r²SCAN run on calcium hafnium sulfide Ca6HfS8 (space group Fm-3m) finished: average self-force constant of Ca = 91 N/m, average self-force constant of Hf = 174 N/m, average self-force constant of S = 105 N/m